Computed values

BaMn₂P₄O₁₄ (space group P1̄), T = 600 K by r2SCAN+U => frequency below which heat is carried (50%) 78 cm-1, frequency below which heat is carried (90%) 399 cm-1
Han purple (BaCuSi₂O₆) (space group I4/mmm) by r2SCAN and HSE06 (remark: has imaginary modes) => electronic permittivity 2.85, ionic permittivity 6.03, refractive index 1.69, birefringence 0.086, reflectance below the gap 0.066, electronic polarisability 12.7 Å³ per formula unit
Ti₂Ca₃O₇ (space group I4/mmm), holes by r2SCAN with spin–orbit coupling => Seebeck coefficient at 300 K (doping 1e+18 per cm³) 616 μV/K, Seebeck coefficient at 300 K (doping 1e+19 per cm³) 418 μV/K, Seebeck coefficient at 300 K (doping 1e+20 per cm³) 223 μV/K, Seebeck coefficient at 300 K (doping 1e+21 per cm³) 70 μV/K
Sr2MnO4 (space group I4/mmm) by r2SCAN+U => vibrational free energy (50 K) 59 meV/atom, vibrational free energy (100 K) 57 meV/atom, vibrational free energy (200 K) 48 meV/atom, vibrational free energy (298 K) 30 meV/atom, vibrational free energy (600 K) -61 meV/atom, vibrational free energy (1000 K) -239 meV/atom
AlInTeO₆ (space group P3̄1c), T = 300 K by r2SCAN meta-GGA => frequency below which heat is carried in 100 nm grains (50%) 106 cm-1, frequency below which heat is carried in 100 nm grains (90%) 282 cm-1
Cu2ZnSnS4 (space group Pmn21) by r2SCAN meta-GGA => strongest infrared line 244 cm-1, strongest infrared line's intensity 284 km/mol, total infrared intensity 1617 km/mol, highest polar longitudinal frequency 362 cm-1
Ba4MgSi2N6 (space group Fddd), electrons by HSE06 with spin–orbit coupling => Seebeck coefficient at 300 K (doping 1e+18 per cm³) -540 μV/K, Seebeck coefficient at 300 K (doping 1e+19 per cm³) -342 μV/K, Seebeck coefficient at 300 K (doping 1e+20 per cm³) -157 μV/K, Seebeck coefficient at 300 K (doping 1e+21 per cm³) -36 μV/K
V₃Te₄ (space group C2/m) by r2SCAN meta-GGA => sizes of spin moments (with spin-orbit coupling, V) 2.27 μB, sizes of spin moments (with spin-orbit coupling, Te) 0.14 μB, net spin moment (with spin-orbit coupling) 7.06 μB per formula unit
sodalite-type C4A3 by r2SCAN meta-GGA => highest phonon frequency 907 cm-1, highest longitudinal phonon frequency at gamma 907 cm-1, mean phonon frequency 431 cm-1, Debye temperature of the mean phonon frequency 826 K, widest phonon gap 33 cm-1, zero point energy 80.1 meV/atom
In₂ZnTe₂Se₂ (space group P1) by r2SCAN+rVV10 => rms displacement at 298 K (Te, a) 0.119 Å, rms displacement at 298 K (Te, b) 0.115 Å, rms displacement at 298 K (Te, c) 0.115 Å, rms displacement at 298 K (Se, a) 0.116 Å, rms displacement at 298 K (Se, b) 0.119 Å, rms displacement at 298 K (Se, c) 0.114 Å
europium tantalate (space group P2/c), T = 600 K by r2SCAN meta-GGA => frequency below which heat is carried in 100 nm grains (50%) 81 cm-1, frequency below which heat is carried in 100 nm grains (90%) 407 cm-1
Sn₃SeS₃ (space group P2₁/m), T = 300 K by r2SCAN+rVV10 => lattice thermal conductivity 0.89 W/(m K), isotopically pure lattice thermal conductivity 0.90 W/(m K), lattice thermal conductivity in 100 nm grains 0.77 W/(m K), lattice thermal diffusivity 0.59 mm²/s, isochoric heat capacity 1.50 MJ/(m³ K), heat capacity weighted anharmonic linewidth percent of frequency 4.1
praseodymium pentaphosphide (space group P2₁/m) by r2SCAN meta-GGA => nearest neighbours (P–P) 2.16 Å, nearest neighbours (Pr–P) 3.05 Å
TaAg₃Te₄ (space group P4̄3m), CB electrons by r2SCAN with spin–orbit coupling (remark: The undoped crystal's own electrons and holes change the coefficient by 10 μV/K or more up to 10¹⁸ per cm³ at 900 K, and the second set's often at heavier doping and lower temperature too. Those values hang on the gap, and on giving electrons and holes the same relaxation time. r2SCAN usually makes a gap too narrow. HSE06 gives these bands a gap of 1.75 eV) => highest power factor over relaxation time (300 K) 12 ×10¹⁰ W/(m K² s), highest power factor over relaxation time (600 K) 22 ×10¹⁰ W/(m K² s), highest power factor over relaxation time (900 K) 25 ×10¹⁰ W/(m K² s)
Ga₃PtCa₄ (space group Pmm2) by PBEsol with spin–orbit coupling => root mean square Fermi speed 0.41 ×10⁶ m/s, coupling weighted logarithmic mean phonon energy 10 meV, coupling weighted root mean square phonon energy 14 meV, lambda times mean square phonon energy 74 meV², phonon energy below which half of lambda lies 10 meV, highest phonon energy 28 meV
ZnBa₂SbN (space group P2₁/m), T = 600 K by r2SCAN+rVV10 => frequency below which heat is carried in 100 nm grains (50%) 45 cm-1, frequency below which heat is carried in 100 nm grains (90%) 100 cm-1